Calculated properties

With DFT (PBEsol), we obtain for diffusion of the N self-interstitial along the (10-12) twin boundary in WC-type TaN (remark: not checked against measurements) a defect segregation energy, E_seg, from the TaN bulk to the boundary (negative for attraction) of -5.37 eV.